Calculated properties

crystal; space group; case; functional; calculated Eg (direct) [eV]
K2HOBr; P2_1/m; -; TASK; 6.921
tetragonal potassium borohydride(001) surface; -; t_film = 9.8 Å; MS2; 6.399